Formula; System; Theory; Remark; Isotropic ¹³⁹La hyperfine coupling a [MHz]; Axial ¹³⁹La hyperfine coupling b (A∥ = a + 2b) [MHz]
hexagonal lanthanum(III) oxide; scandium-for-lanthanum substitution (ScLa), charge +1, spin 1/2, about Cs symmetry, nucleus: La with 7 O at 2.33 to 2.77 Å, 2.77 Å from the atom with the most spin, mean of 2 alike; PBEsol on HSE06 geometries; the isotropic part lacks core polarization; -11.6; -0.90